Calculations on carbon on the oxygen site with added hydrogen near the interface of a-HfO₂ on a-InGa₃Zn₂O₈ (1.9 Å into the amorphous InGa3Zn2O8 from interface 1) with TASK (remark: one site in one model; the glass itself may hold the carrier; the passivant doesn't stay bonded at the defect; includes a wider rearrangement of the stack; its depth differs with its charge; the same calculation in HSE06 missed its lab check) yield a trap energy E_T − E_V for the +5/-1 transition, with respect to the a-InGa₃Zn₂O₈ valence band of 2.29 eV. Calculations on substitutional Ge on an Ga site near the amorphous Al₂O₃/amorphous InGa₃Zn₂O₈ interface (0.6 Å into the amorphous InGa3Zn2O8 from interface 1, at a site bonded to 4 O) with HSE (remark: one site in one model; one charge is only metastable; this method missed its lab check) yield a trap energy E_T − E_V for the +1/0 transition, with respect to the a-InGa₃Zn₂O₈ valence band of 4.16 eV, an E_C − E_t (+1/0, a-InGa₃Zn₂O₈) of -1.30 eV, a trap energy E_T − E_V for the +1/0 transition, with respect to the a-Al₂O₃ valence band of 3.91 eV and an E_C − E_t (+1/0, a-Al₂O₃) of 1.53 eV.